ordered BiSI0.75Cl0.25 (Cm, no. 8) by PBEsol+D3(BJ) (remark: doubtful: it includes the strain energy of another functional's geometry) -> formation energy -0.66 eV/atom